DFT results

Crystal  System  Functional  Remark  Result
wurtzite Al0.67Sc0.33N with Ca on 8.33% of the cation sites and Hf on 8.33% of the cation sites  stress-free, one quasi-random Al24Sc16Hf4Ca4N48 cell, single domain  r²SCAN  the same calculation in r2SCAN+rVV10 missed its lab check; uncertain, as one strain is very soft  piezoelectric constant d31 -16.4 pm/V; piezoelectric constant d15 -2.0 pm/V
Ca/Si co-substituted wurtzite AlN with cation-site fractions of 25% Ca and 25% Si  zero pressure, one Al24Ca12Si12N48 SQS, single-domain state  r²SCAN  the same calculation in r2SCAN+rVV10 missed its lab check  piezoelectric constant d31 -2.7 pm/V; piezoelectric constant d15 -2.5 pm/V
wz-GaN with a cation-site Sb concentration of 33.3%  zero pressure, one Ga32Sb16N48 SQS, single-domain state  HSE06  the same calculation in r2SCAN+rVV10 missed its lab check  piezoelectric constant d31 0.2 pm/V; piezoelectric constant d15 0.6 pm/V
Ge-doped polar orthorhombic (Pca2_1) ZrO2 with Ge on 6.25% of the cation sites and uncompensated vacancies on 3.12% of the O sites  cell and ions relaxed to zero stress, single Zr30Ge2O62 SQS cell, single-domain state, 1 along the long axis, 3 along P measured from the fluorite phase  r²SCAN  not checked against measurements  piezoelectric constant d31 -4.6 pm/V; piezoelectric constant d32 -3.5 pm/V; piezoelectric constant d15 -5.5 pm/V; piezoelectric constant d24 8.2 pm/V
polar orthorhombic (Pca21) Hf0.5Zr0.5O2 with Mo on 12.5% of the cation sites and compensating vacancies on 6.25% of the cation sites  stress-free, one quasi-random Zr14Hf12Mo4O64 cell, single domain, axis 1 the long one and 3 along the polarization as counted from fluorite  r²SCAN  not checked against measurements; the polar phase is strongly distorted; uncertain, as one strain is very soft  piezoelectric constant d31 -33.5 pm/V; piezoelectric constant d32 7.5 pm/V; piezoelectric constant d15 -112.4 pm/V; piezoelectric constant d24 16.3 pm/V
V- and N-doped o-Hf0.5Zr0.5O2 (Pca2₁), V on 6.25% of cation sites and N on 3.12% of anion sites  cell and ions relaxed to zero stress, single Hf15Zr15V2O62N2 SQS cell, single-domain state, 1 along the long axis, 3 along P measured from the fluorite phase  r2SCAN+rVV10  not checked against measurements  piezoelectric constant d31 -6.5 pm/V; piezoelectric constant d32 -2.6 pm/V; piezoelectric constant d15 -6.0 pm/V; piezoelectric constant d24 7.5 pm/V
anion-doped polar o-Hf0.5Zr0.5O2 with 6.25% of the anion sites occupied by N and 3.12% of the O sites vacant as charge compensation  cell and ions relaxed to zero stress, single Hf16Zr16O58N4 SQS cell, single-domain state, 1 along the long axis, 3 along P measured from the fluorite phase  r²SCAN  not checked against measurements  piezoelectric constant d31 -1.0 pm/V; piezoelectric constant d32 -2.4 pm/V; piezoelectric constant d15 -1.1 pm/V; piezoelectric constant d24 12.2 pm/V
Pca2₁ ZrO2 with Y on 9.38% and V on 9.38% of the cation sites  cell and ions relaxed to zero stress, single Zr26Y3V3O64 SQS cell, single-domain state, 1 along the long axis, 3 along P measured from the fluorite phase  r²SCAN  not checked against measurements; the polar phase is strongly distorted; uncertain, as one strain is very soft  piezoelectric constant d31 -21.4 pm/V; piezoelectric constant d32 -13.8 pm/V; piezoelectric constant d15 -126.5 pm/V; piezoelectric constant d24 4.9 pm/V